Task: estimate the HSEsol result for GeSc4Te7 (P-3m1) (+0.8% biaxial strain in the (0001) plane).
Answer: computed band gap 1.13 eV